- CsClF₆ [No. 166]: r²SCAN formation enthalpy -1.3 eV per atom
- Li₃Mg₄Ge [No. 166]: r²SCAN density 2.104 g/cm³, average nearest-neighbor distance ⟨d_NN⟩ 2.879 Å, a 4.691 Å, lattice parameter c 23.69 Å, average Li-site bond length (first coordination sphere) 3.048 Å
- Hg3Zn5S7Se [P3m1]: r²SCAN direction-averaged hole mass m_h (harmonic mean) 0.437 m0
- TeAsI [No. 11]: rev-vdW-DF2 lowest zone-centre optic mode frequency (negative when imaginary) 53.83 1/cm
- SnAuCo [No. 139]: PET-MAD-S 1.6 (machine-learned potential) atomic volume 17 Å³/atom
- TaCsCl₃ [No. 194]: PBEsol (remark: doubtful: a missing or small moment may come from starting with too little spin, or none) calculated bandgap 0.0 eV
- CrTi₅ [No. 65], shear strain of +4.5% between the [001] and [010] directions: r²SCAN+rVV10 mean density of states in a window of roughly ±0.2 eV centred on E_F 1.133 states/eV per atom
- kesterite-type CZTSe, uniaxially strained by -3% along [100], zero transverse strain: PET-OMat-S (machine-learned potential) strain energy per atom 5.147 meV/atom, stress along the uniaxial loading direction (positive for tension) -2.327 GPa